wurtzite AlN (space group P63mc), Ge on Al's site next to a vacancy of N, charge -1, spin 1/2, about Cs symmetry, nucleus: Al with 3 N at 1.92 to 1.96 Å, 2.77 Å from the atom with the most spin, mean of 2 alike / HSE06 hybrid DFT (remark: this charge is never the stable one; the isotropic part lacks core polarization) / ²⁷Al isotropic hyperfine coupling constant 312 MHz / ²⁷Al dipolar hyperfine coupling b (A_∥ = a_iso + 2b) 18.0 MHz
alpha-Al2O3 (space group R-3c), F on O's site next to Hf on Al's site, charge 0, atom: Hf with 5 O at 2.05 to 2.13 Å, 1 F at 2.17 Å and 1 Al at 2.62 Å, part of the defect / PBEsol ΔSCF on r²SCAN geometries (remark: such values missed their lab check, which had only other elements; the frozen core may make Hf's shifts 10 to 20% too large) / Hf 4f core-level binding energy shift relative to substitutional Hf on the Al site in charge state +1 -2.26 eV
(CH₃)₃CNH₂(ads) → CH₃C(CH₂)(CH₃)NH₂(ads) + H(ads) on Mo(110) at a CH₂CHCHCH₂ precoverage of 1.8 nm⁻², supercell area of 1.12 nm² / rev-vdW-DF2 (remark: this method missed its lab check on clean surfaces' barriers; the layer has a lower arrangement that the search missed; any barrier to entering the layer is left out) / energy of the activated complex relative to the reactant in the gas phase -0.54 eV
Si-rich hydrogenated amorphous silicon nitride (a-SiN:H, 13 at.% H, Si₅₂N₅₆H₁₆ supercell), reaction Si-H + H2 → Si-H + H2 of one molecule with one Si-H bond, at one 1.49 Å bond picked for a low transition state, with the attacked Si bonded to 1 H, 2 N and 1 Si, and the leaving H to 1 Si / rev-vdW-DF2 on r²SCAN+rVV10 geometries (remark: barely checked against measurements; the glass is a bond-switching model; other bonds change too; probably about 0.2 eV too low, to judge by coupled cluster on molecules) / E_TS (vs. free gas + empty glass) 1.83 eV / barrier to reaction from the molecule's energetically most favourable state beside the bond 1.95 eV
bare β-Si3N4(10-10), Cl atom (in BCl2; bonded to B; one of 2 alike) of reacted BCl3 (split into BCl2 (on N) and Cl (on Si)), coverage 0.76 per nm² / r²SCAN on r²SCAN+rVV10 geometries (remark: other products may be lower) / Bader effective charge of chlorine in the ground state -0.70 e / Bader charge of Cl with the core hole (hole charge included) 0.03 e / number of electrons gained by the adsorbate on core-hole formation from Bader analysis, which overestimates the charge transfer 0.21 / CLS_max − CLS_min for Cl 2p3/2 over like atoms (initial state) 0.14 eV
amorphous In-Ga oxide (In:Ga = 1:1), In atom (bonded to 6 O at 2.09 to 2.24 Å), defect-free, quenched sample 5 / HSE06 on r²SCAN geometries (remark: such values missed their lab check, which had only other elements; a learned potential made the glass) / ¹¹⁵In NQCC (C_Q) -173 MHz
gaseous V(S2CNEt2)3, from the P21/c structure with 4 formula units per primitive unit cell / rev-vdW-DF2 / dipole moment μ 1.11 D / average length of the V–S bonds 2.429 Å
zircon-type HfSiO₄, silver-for-silicon substitution / DD-RSH-CAM (remark: a further charge may be stable) / highest stable charge state 1 e / minimum stable charge state -3 e